Computed values

an isolated pair of neutral Ti and Zn atoms, lowest electronic state found, relative to the separate atoms
functional: scalar-relativistic Hartree-Fock
remark: not checked against measurements
pair interaction energy at an interatomic distance of 1.1 Å: 59.88 eV
pair interaction energy at an interatomic distance of 1.2 Å: 40.71 eV
pair interaction energy at an interatomic distance of 1.3 Å: 28.10 eV
pair interaction energy at an interatomic distance of 1.4 Å: 19.72 eV
pair interaction energy at an interatomic distance of 1.5 Å: 14.16 eV
pair interaction energy at an interatomic distance of 1.6 Å: 10.36 eV

Zr5InPb3 (P63/mcm, No. 193), r2SCAN-relaxed structure
functional: r²SCAN+SOC
average carrier speed at the Fermi level: 3.17 ×10⁵ m/s

PdHg (P213, No. 198), r2SCAN-relaxed structure
functional: r²SCAN + Boltzmann transport with a constant relaxation time
remark: this method missed its lab check on Hall coefficients for a constant mean free path
initial slope dρ_H/dB of the ordinary Hall resistivity at 295 K (negative if electron-like): -0.737 ×10⁻¹⁰ m³/C

the reaction Rh(C2H5)(CO)2* + H* → Rh(CO)2* + C2H6* on Al/Rh-terminated RhAl(110)
functional: optB88-vdW//rev-vdW-DF2
remark: the same calculation in rev-vdW-DF2 missed its lab check
E_act vs. separately adsorbed reactants: 0.53 eV

Si–N bond cleavage by HF together with H3O⁺ in the silicon nitride cluster model Si(OH)F2-NHSiH3 in aqueous solution, 3 additional explicit water molecules, 1 M preassociated etchant, associative pathway
functional: PBE0-D3(BJ)/SMD//B3LYP-D4
remark: this method missed its lab check; ωB97M-V's Si-N barriers are far below those from measured etch rates
Gibbs free energy barrier at 25 °C (largest rise from the reactants or any preceding minimum): 53.3 kJ mol⁻¹
common logarithm of the transition-state theory (TST) rate per bond per second with 1 molar pre-associated etchant at 25 °C: 3.5

the gas-phase dissociative ionization e⁻ + 4-MeC6H4NH2 → C6H6N⁺ (SMILES Nc1cc[c]cc1) + CH3 + 2 e⁻, parent molecule: 4-methylaniline
functional: PBE0-D3(BJ)//ωB97X-D3(BJ)
thermochemical reaction threshold ΔE(0 K): 11.86 eV

ZnF2 adsorbed on Ru(0001)
functional: detailed balance with unit sticking on optB88-vdW//rev-vdW-DF2
remark: the same calculation in rev-vdW-DF2 missed its lab check on binding energies
log10 of the desorption rate constant in s⁻¹ at 200 °C: -3.9
log10 of the desorption rate constant in s⁻¹ at 300 °C: -0.5
log10 of the desorption rate constant in s⁻¹ at 400 °C: 1.8

CH2N* → CH2* + N* on the Si-terminated NbSi2(10-12) surface
functional: r²SCAN+rVV10//rev-vdW-DF2
remark: the same calculation in rev-vdW-DF2 missed its lab check; the surface itself rearranges
transition-state energy relative to the adsorbed reactant: 0.94 eV